Calculated properties

[optB88-vdW] AgSn₂TeSe₃ [R3̄m, No. 166], neutral Ar in an interstitial position, supercell size: 28 atoms (remark: doubtful: a reported test of magnetic order or of stability may not show what is said of it): electronic density of states near the Fermi level (within about 0.4 eV) = 0.308 states/eV per atom
[PBEsol] Cs₂K₂ZnBi₂ [R3̄m, No. 166]: density ρ = 4.110 g/cm^3, average nearest-neighbor distance = 3.193 Å, lattice parameter a = 6.326 Å, c-axis length = 28.93 Å, ⟨dNN⟩ for Bi = 2.557 Å
[PBEsol] Sr₄Ti₄O₁₁ [Pmm2, No. 25]: net magnetization = 0.1 μB per atom
[PBEsol] FeCo₂Ni₅ [Cmmm, No. 65]: V/N = 10 Å³ per atom
[LAK] ZrPd₉Sb₂ [P4/mmm, No. 123], neutral missing Pd atom (site 4 of 4), 24 atoms per supercell, pure elements as reference (remark: doubtful: it includes the strain energy of another functional's geometry): formation energy E_f = 1.0 eV
[rVV10] TiSbSe4 [C2/m]: ΔEf = -0.6 eV atom⁻¹
[PBEsol] Sr₃CaS₄ [P4/mmm, No. 123], (1 1 0) surface, 11.8 Å thick: calculated bandgap = 2.3 eV
[HISS] Ni₂CuAl₄ [R3̄m, No. 166], (101̄1) surface, 10.4 Å thick: WF = 4.3 eV
[PET-OMAD-S (machine-learned potential)] BaRhAl6 [P4/mmm], Tl substituting for Al (next to 5 Al), 1 in 24: ΔE_sub = 0.1 eV
[SG4] Pt₂Au [P3̄m1, No. 164], (0001) surface, 20.9 Å thick: electronic density of states near the Fermi level (within about 0.2 eV) = 1.177 states/eV per atom
[HSE06] MgLaPdSi₂ [I4̄m2, No. 119] (remark: doubtful: it includes the strain energy of another functional's geometry): ΔEf = -0.9 eV atom⁻¹
[HSE06] Ta5W4Zn, (101) film, about 13 Å thick ({510} on the underlying cubic axes): WF = 3.9 eV